With r²SCAN, we obtain for Ag7CuAu [Cm] a mean interatomic distance between copper and its 11 nearest neighbouring atoms of 2.781 Å and a mean interatomic distance between gold and its 11 nearest neighbouring atoms of 2.828 Å.